[TASK on r2SCAN geometries] anatase TiO2:Cl (I41/amd) with Cl_O on 0.781% of O sites, 4.6×10²⁰ cm⁻³, neutral dopants repeated periodically, r2SCAN lattice constants of the undoped host, site symmetry m (Cs), SOC neglected (remark: the same calculation in HSE06 missed its lab check; another form is close in energy, and other methods may prefer it): calculated change in the band gap (undoped host with as many electrons in jellium) = 0.027 eV, optical effective mass (undoped host with as many electrons in jellium) = 0.812 m_e, unscreened plasma energy (undoped host with as many electrons in jellium) = 0.881 eV
[LAK on r2SCAN geometries] InGaZnO4:Sn (R3m) at a doping concentration of 4.9×10²⁰ cm⁻³ (4% of Zn replaced), host crystal with unmixed Ga and Zn layers at its undoped r2SCAN lattice constants, regularly spaced neutral dopants, without spin-orbit effects (remark: the same calculation in HSE06 missed its lab check): calculated change in the band gap (undoped host with as many electrons in jellium) = 0.012 eV, rise of the absorption edge (undoped host with as many electrons in jellium) = 1.133 eV, optical effective mass (undoped host with as many electrons in jellium) = 0.415 m_e, unscreened plasma energy (undoped host with as many electrons in jellium) = 1.81 eV
[LAK on r2SCAN geometries] InAlP2:Si (P-4m2, [Si] = 3.4×10²⁰ cm⁻³, 3.12% of In sites), neutral dopants arranged periodically in an ordered alloy, fixed undoped r2SCAN cell, without spin-orbit interaction (remark: the same calculation in HSE06 missed its lab check): calculated change in the band gap (undoped host with as many electrons in jellium) = 0.001 eV
[DFT (r2SCAN)] AlAs (space group F-43m) doped with 3.4×10²⁰ cm⁻³ Se occupying 1.56% of the As sublattice, periodic dopants in the neutral charge state, lattice vectors of the r2SCAN-relaxed undoped host, spin-orbit effects omitted (remark: the same calculation in HSE06 missed its lab check): calculated change in the band gap (undoped host with as many electrons in jellium) = -0.005 eV, optical effective mass (undoped host with as many electrons in jellium) = 0.376 m_e, unscreened plasma energy (undoped host with as many electrons in jellium) = 1.12 eV
[TASK on r2SCAN geometries] MgZnO2 (Pmc21) with Al on 12.5% of the Zn sites (2.6×10²¹ cm⁻³), ordered alloy, periodic array of neutral dopants, at the undoped r2SCAN lattice, no spin-orbit coupling (remark: the same calculation in HSE06 missed its lab check): calculated change in the band gap (undoped host with as many electrons in jellium) = -0.184 eV, rise of the absorption edge (undoped host with as many electrons in jellium) = 1.350 eV, optical effective mass (undoped host with as many electrons in jellium) = 0.593 m_e, unscreened plasma energy (undoped host with as many electrons in jellium) = 2.48 eV
[LAK on r2SCAN geometries] InN (P63mc) at a doping level of 2.0×10²¹ cm⁻³ (6.25% substitution of N by S), periodic dopants in the neutral charge state, lattice vectors of the r2SCAN-relaxed undoped host, spin-orbit effects omitted (remark: the same calculation in HSE06 missed its lab check): calculated change in the band gap (undoped host with as many electrons in jellium) = -0.041 eV, rise of the absorption edge (undoped host with as many electrons in jellium) = 2.250 eV, optical effective mass (undoped host with as many electrons in jellium) = 0.556 m_e, unscreened plasma energy (undoped host with as many electrons in jellium) = 2.23 eV
[TASK on r2SCAN geometries] CdTe (F-43m) with N on 1.56% of the Te sites (2.3×10²⁰ cm⁻³), periodic array of neutral dopants, at the undoped r2SCAN+rVV10 lattice, no spin-orbit coupling (remark: the same calculation in HSE06 missed its lab check): calculated change in the band gap (undoped host with as many holes in jellium) = 0.008 eV, rise of the absorption edge (undoped host with as many holes in jellium) = 0.169 eV, optical effective mass (undoped host with as many holes in jellium) = 0.605 m_e, unscreened plasma energy (undoped host with as many holes in jellium) = 0.717 eV
[LAK on r2SCAN geometries] ZnTe (F-43m) with Al on 6.25% of the Zn sites (1.1×10²¹ cm⁻³), periodic array of neutral dopants, at the undoped r2SCAN+rVV10 lattice, no spin-orbit coupling (remark: the same calculation in HSE06 missed its lab check): calculated change in the band gap (undoped host with as many electrons in jellium) = -0.010 eV
[LAK on r2SCAN geometries] CdTe (F-43m) with As on 1.56% of the Te sites (2.3×10²⁰ cm⁻³), periodic array of neutral dopants, at the undoped r2SCAN+rVV10 lattice, no spin-orbit coupling (remark: the same calculation in HSE06 missed its lab check): calculated change in the band gap (undoped host with as many holes in jellium) = 0.003 eV, rise of the absorption edge (undoped host with as many holes in jellium) = 0.167 eV, optical effective mass (undoped host with as many holes in jellium) = 0.605 m_e, unscreened plasma energy (undoped host with as many holes in jellium) = 0.717 eV
[DFT (r2SCAN)] F-43m BAs with [S_As] = 2.3×10²¹ cm⁻³ (6.25% of As sites), periodic dopants in the neutral charge state, lattice vectors of the r2SCAN-relaxed undoped host, spin-orbit effects omitted (remark: the same calculation in HSE06 missed its lab check): calculated change in the band gap (undoped host with as many electrons in jellium) = -0.019 eV, optical effective mass (undoped host with as many electrons in jellium) = 0.404 m_e, unscreened plasma energy (undoped host with as many electrons in jellium) = 2.79 eV
[LAK on r2SCAN geometries] AlSb (space group F-43m) doped with 2.7×10²⁰ cm⁻³ Si occupying 1.56% of the Sb sublattice, neutral dopants in a periodic supercell, lattice constants fixed at the undoped r2SCAN+rVV10 values, without SOC (remark: the same calculation in HSE06 missed its lab check): calculated change in the band gap (undoped host with as many holes in jellium) = 0.007 eV, optical effective mass (undoped host with as many holes in jellium) = 0.406 m_e, unscreened plasma energy (undoped host with as many holes in jellium) = 0.953 eV
[DFT (r2SCAN)] Se-substituted cubic BN (F-43m) ([Se] = 2.7×10²¹ cm⁻³, 3.12% of N sites), periodic dopants in the neutral charge state, lattice vectors of the r2SCAN-relaxed undoped host, spin-orbit effects omitted (remark: the same calculation in HSE06 missed its lab check): calculated change in the band gap (undoped host with as many electrons in jellium) = -0.023 eV, optical effective mass (undoped host with as many electrons in jellium) = 0.441 m_e, unscreened plasma energy (undoped host with as many electrons in jellium) = 2.88 eV